Simulation summary

formula	symmetry	case	theory	net spin magnetisation per cell [Bohr magnetons]	max. atomic spin moment m_s [Bohr magnetons]
LuO2	C2/m, No. 12	arsenic atom occupying an oxygen lattice site (next to 1 O), 1 in 16	GGA-PBEsol	1	0.144